DFT results

(0001)-oriented C40 TaGe2 surface, 11.2 Å slab / r2SCAN / electron work function: 4.44 eV
hafnium ruthenium boride Hf2Ru6B (Fm-3m, cubic), C-on-B substitution, 1-in-4 replacement / vdW-DF2 / average DOS within approximately ±0.4 eV of the Fermi level: 1.191 states/eV per atom
(001)-oriented intermetallic Mg2La8In surface (C2/m, monoclinic), 7.6 Å slab / r2SCAN / surface energy per unit area: 0.90 J/m2
tantalum nickel germanide TaNiGe (Pnma, orthorhombic) / PBEsol / atomic volume: 13.8 Å^3/atom
intermetallic Fe4Pt2Pd3 (C2/m, monoclinic) / r2SCAN / atomic volume: 14.0 Å^3/atom
intermetallic NbFeNiGa (I-4m2, tetragonal) / PBEsol / elastic stiffness c13: 177.8 GPa / elastic stiffness c33: 294.2 GPa / elastic stiffness c44: 87.30 GPa / Poisson's ratio from the Hill-averaged bulk and shear moduli: 0.345 / longitudinal wave speed c_L in a polycrystal: 5.903 km/s / polycrystalline shear wave velocity: 2.868 km/s
Rh2Cu2Zn3 (R-3m) / optPBE-vdW (remark: doubtful: it includes the strain energy of another functional's geometry) / ΔE_f: -0.19 eV/atom
GaB4As4Sb (I-4) / r2SCAN / electron effective mass m*: 0.30 m₀